## WVSe₂Te₂ [P6̄m2], As dopant on a Te site, 1-in-8 replacement
rVV10 results
a-axis length: 3.450 angstrom
unit-cell edge length c: 13.63 angstrom
⟨d_NN⟩ (dopant site, 3-fold coordination): 2.487 angstrom
lattice volume change on a per-atom basis: -1.699 %

## YSc₂N₃ [Cmcm], (001) facet, thickness t = 9.3 Å
B3LYP results
ionisation energy: 3.94 eV

## TlSrI3 [Cmcm]
r²SCAN results
harmonic average of the effective mass of holes over crystal directions: 3.405 m0

## Ge3C [P3m1], neutral Ge vacancy (next to 3 C), 36-atom cell, Ge-rich
TPSS results
remark: doubtful: it includes the strain energy of another functional's geometry
E_f: 1.00 eV

## PtNiGeSi [Pmc2₁]
GGA-PBEsol results
cell volume per atom: 14.0 A^3/atom

## α-germanium nitride, C dopant on a N site (site 3 of 4), 1-in-16 replacement
PBE+D3 results
M_tot per cell: 0.999 Bohr magnetons
maximum local spin moment: 0.389 Bohr magnetons

## Zr₃CN₂ [I4/mmm], (001) facet, thickness t = 6.9 Å
r²SCAN results
remark: doubtful: it includes the strain energy of another functional's geometry
surface energy per unit area: 1.34 J m⁻²

## Pb₃ZrTi₂O₉ [Pmm2]
BLYP results
calculated largest energy gap near the Fermi level: 2.162 eV
calculated energy gap between occupied and unoccupied states: 2.162 eV

## ordered WS₁.₂₅Te₀.₇₅ [Cm], vanadium dopant on a W site (next to 5 S and 1 Te), 1-in-8 replacement
PBE+D3(BJ) results
a-axis length: 26.18 angstrom
unit cell dimension b: 3.279 angstrom
unit-cell edge length c: 5.633 angstrom
⟨d_NN⟩ (dopant site, 6-fold coordination): 2.422 angstrom
lattice volume change on a per-atom basis: -0.940 %

## BVS4 [I-4], Ti substituting for V, 1 in 5
GGA-PBEsol results
a-axis length: 5.037 angstrom
unit-cell edge length c: 9.203 angstrom
⟨d_NN⟩ (dopant site, 4-fold coordination): 2.276 angstrom
lattice volume change on a per-atom basis: 0.500 %

## TlAg₂I₃ [Cmcm], Te dopant on an I site (2-fold site), 1-in-12 replacement
GGA-PBEsol results
M_tot per cell: 1 Bohr magnetons
maximum local spin moment: 0.248 Bohr magnetons

## WMo₂Ge₄Si₂ [C2/m], (001) facet, thickness t = 12.5 Å
GGA-PBEsol results
work function φ: 4.52 eV

## HfZrTi₂O₈ [Pm], neutral O vacancy (site 3 of 8), 24-atom host supercell
GGA-PBEsol results
mean outward relaxation of the nearest neighbours around the defect: -0.024 angstrom
largest displacement of a host atom: 0.173 angstrom

## InGa3Sb4 [P-43m]
r²SCAN results
highest Gamma-point phonon wavenumber of the calculated cell: 215.7 cm^-1
mixing energy relative to InSb and GaSb in the F4̄3m structure: 15.91 meV atom⁻¹

## NiIn₂ [I4/mcm], (101) facet, thickness t = 8.4 Å
GGA-PBE results
work function φ: 4.21 eV

## Sc₃Sb₂AsSe₃Te₆, free-standing 2D crystal
GGA-PBE results
remark: doubtful
electron affinity (EA): 5.05 eV